DFT results

formula; space group; system; theory; E_surf with the bulk solid and H₂ molecules as reference states [J/m^2]
zinc-blende Si₀.₅Ge₀.₅; -; (110) facet, film thickness: 7.9 Å, termination: H; MACE-MPA-0 (machine-learned potential); 0.157
diamond cubic Si; Fd-3m; (110) surface, 3.8 Å film, hydrogen-capped; PET-MAD-S 1.6 (machine-learned potential); 0.232
3C-SiC; F-43m; (110) surface, 9.2 Å film, hydrogen-capped; optB88-vdW; 0.013
diamond-cubic Ge; Fd3̄m, no. 227; (111) facet, film thickness: 16.6 Å, termination: H; DFT (LDA); 0.168
diamond cubic Sn; -; (110) facet, film thickness: 4.6 Å, termination: H; DFT-PBEsol; 0.453
lonsdaleite (C); -; (0001) facet, film thickness: 10.4 Å, termination: H; DFT (r2SCAN); -1.022
ordered Si₀.₅Ge₀.₂₅Sn₀.₂₅; P3m1, no. 156; (112̄0) facet, film thickness: 4.1 Å, termination: H; DFT-PBEsol; 0.221
tin germanide (SnGe₅); Imm2, no. 44; (010) facet, film thickness: 12.4 Å, termination: H; DFT-PBEsol; 0.382